At the optB88-vdW level, the (100) surface of ZrCuSiAs [P4/nmm] (7.3 Å film) shows a work function of 4.5 eV.
According to PBE+D3, a two-dimensional (2D) nanosheet of antimony(III) selenide has an ionization potential of 5.9 eV.
According to PBEsol, the (11-20) surface of NiAg [P-6m2] (6.7 Å film) has a surface energy of 1.4 J/m².
According to PBEsol, Cl substituting for Se in Mn2SSe [R-3m] (1 in 7) has a lattice constant a of 3.637 Å, a lattice constant c of 17.74 Å, a mean distance from the doped site to its 6 nearest neighbours of 2.803 Å and a change in volume per atom of -0.839 %.
At the BLYP level, a (001)-oriented CoPd surface [C2/m] (4.4-Å-thick slab) shows a net magnetic moment of 1.2 μB per atom.
At the PBE level, the (001) surface of zabuyelite (Li2CO3) [C2/c] (8.7 Å film) shows a surface energy of 0.2 J/m².
At the PBE level, ordered K0.5Rb0.5CuCl1.5Br1.5 [Cm] shows a density of states within about 0.4 eV of the Fermi level of 0.498 states/eV per atom, a spin polarisation near the Fermi level of -25.71 % and a largest spin moment on one atom of 0.391 μB.
According to r2SCAN+D3(BJ), a two-dimensional (2D) nanosheet of 4H-tin(IV) sulfide (1-layer slab) has a mean distance to the nearest neighbour of 2.570 Å, a height between the outermost atoms of 2.931 Å and a lattice constant a of 3.656 Å.